First-principles data

* RbCdSbBr3Cl3 (P1, triclinic): r²SCAN+SOC energy of mixing from RbCdSbCl6 and RbCdSbBr6 in the P312 structure -1.082 meV/atom